Calculated properties

Ir3 Ti5 (space group P4/mmm), Mo on the Ti site (site 3 of 3), 1 out of 20
functional: r2SCAN meta-GGA
length of lattice vector a: 3.086 Å
cell parameter along the c axis: 12.74 Å
mean dopant–neighbour distance over the 14 closest atoms: 2.898 Å
per-atom volume change ΔV/V0: 0.090 %